## the gas-phase reaction H2O + Si(NH2)(OSiH3)3 → NH3 + Si(OH)(OSiH3)3, second reactant: a molecular model of an amino group on oxide; surface modeled: silicon oxynitride
ωB97X-D3(BJ) results
bond length r(H–O) (reactant 1, reacting bond): 0.96 Å
Mayer bond order (MBO) of the reactive H–O bond in the first reactant: 1.00
R_Si–N (reacting bond in reactant 2): 1.70 Å
Mayer bond order in reactant 2 of the Si–N bond involved in the reaction: 1.31
Hirshfeld atomic charge of Si at the reaction center in reactant 2: 0.58 e

## low-density amorphous SiO2 network, one NH3 molecule, site of lowest insertion energy in one supercell, nearest atom of the unperturbed glass 2.39 Å from its center, tightest contact N–Si 1.98 Å
rev-vdW-DF2 on r2SCAN+rVV10 geometries results
remark: not checked against measurements; the glass is a bond-switching model
incorporation energy relative to the isolated gas species (negative if bound): -0.73 eV